DFT results

We ran rev-vdW-DF2 on adsorbed SiBrCl on Si-terminated tetragonal MoSi<sub>2</sub>(112) (remark: this method missed its lab check) and found that its E<sub>form</sub> using HCl, SiH<sub>4</sub>, HBr and H<sub>2</sub> gases as references is -2.38 eV. We ran rev-vdW-DF2 on Ir(CH3C(O)CC(CH3)O)(CO)2 adsorbed on Ir(111) precovered with 5.6 CO per nm² (surface cell area 1.61 nm²) (remark: this method missed its lab check on clean surfaces) and found that its formation energy (reference phases: Ir(s), CH<sub>4</sub>(g), H<sub>2</sub>O(g), H<sub>2</sub>(g)) is 7.71 eV and its shift in adsorption energy vs. the clean surface (positive if weaker) is 0.68 eV. When SiHCl2 adsorbed on Ni/Si-terminated NiSi(111) precovered with 1.9 acac per nm² (1.54 nm² cell, acac: acetylacetonate) is calculated with optB88-vdW//rev-vdW-DF2 (remark: the same calculation in rev-vdW-DF2 missed its lab check on clean surfaces), the formation energy relative to HCl(g), SiH<sub>4</sub>(g) and H<sub>2</sub>(g) is -2.67 eV. When CHCHCO adsorbed on Ni(111) is calculated with rev-vdW-DF2 (remark: this method missed its lab check), the formation energy relative to CH<sub>4</sub>(g), H<sub>2</sub>O(g) and H<sub>2</sub>(g) is 3.63 eV. When interstitial F in amorphous In-Ga-Zn oxide (In:Ga:Zn = 2:1:3) (at a site where it rests at charge -1 as a fluoride ion, with F bonded to Zn at 2.06 Å, In at 2.19 Å, Zn at 2.44 Å, In at 2.54 Å, Fermi level at the conduction band minimum, against ½F2) is calculated with HSE06 (relaxed in HSE06) (remark: a learned potential made the glass; not checked against measurements; one site in one model), the charged-state formation energy (q = -1) is -2.93 eV. When Cl at an interstitial site in amorphous In-Ga oxide (In:Ga = 1:2 at. ratio) (at a site where it rests at charge -1 as a chloride ion, with Cl bonded to Ga at 2.33 Å, Fermi level at the conduction band minimum, against ½Cl2) is calculated with HSE06 (relaxed in HSE06) (remark: a learned potential made the glass; not checked against measurements; one site in one model; includes a lasting rearrangement of the glass), the charged-state formation energy (q = -1) is -0.29 eV. When RuH adspecies on the Al termination of RuAl(100) is calculated with rev-vdW-DF2 (remark: this method missed its lab check), the formation energy relative to Ru(s) and H<sub>2</sub>(g) is 1.10 eV. When cyclo[C(CCH)CCHCHCH] adsorbed on Al/Co-terminated CoAl(110) is calculated with rev-vdW-DF2 (remark: this method missed its lab check), the E<sub>f</sub> (vs. CH<sub>4</sub>(g), H<sub>2</sub>(g)) is 7.72 eV.